Simulation summary

Ag6(TeO6)(O2) [P-1] / r2SCAN+rVV10 / density: 6.79 g/cm³ / energy above the convex hull of competing phases: 42 meV/atom / cohesion energy: 3.36 eV per atom
Al6C3N2 [R-3m] / r2SCAN / density: 3.15 g/cm³ / energy above the convex hull of competing phases: 58 meV/atom / cohesion energy: 5.58 eV per atom; vs observed: density 3.04 g/cm³
CuFe2Ti3(PO4)6 [P1] / r2SCAN+U / density: 3.37 g/cm³ / energy above the convex hull of competing phases: 33 meV/atom
Ti3Mo3B4 [Amm2] / r2SCAN / density: 6.94 g/cm³ / energy above the convex hull of competing phases: 8 meV/atom / cohesion energy: 6.29 eV per atom / Fermi-level density of states: 0.27 per eV per atom
Pd5GaAs [P4/mmm] / r2SCAN / density: 10.42 g/cm³ / energy above the convex hull of competing phases: -17 meV/atom / cohesion energy: 4.25 eV per atom / Fermi-level density of states: 0.12 per eV per atom
Li2Er2B2SeO10 [P21/c] / r2SCAN / density: 5.62 g/cm³ / energy above the convex hull of competing phases: 107 meV/atom
Mg3ZnGa3 [C2/m] / r2SCAN / density: 4.36 g/cm³ / energy above the convex hull of competing phases: 26 meV/atom / cohesion energy: 2.30 eV per atom / Fermi-level density of states: 0.28 per eV per atom
half-Heusler ScPtSb / r2SCAN / density: 9.38 g/cm³ / energy above the convex hull of competing phases: -265 meV/atom / cohesion energy: 5.39 eV per atom